With r2SCAN, we obtain for TaTiRu3Co3 (P-4m2) a density of states within about 0.2 eV of the Fermi energy of 1.125 states/eV per atom.

With PBEsol, we obtain for Nb3W2Mo4 (P-3m1) (remark: doubtful) a density of states within about 0.2 eV of the Fermi energy of 0.523 states/eV per atom.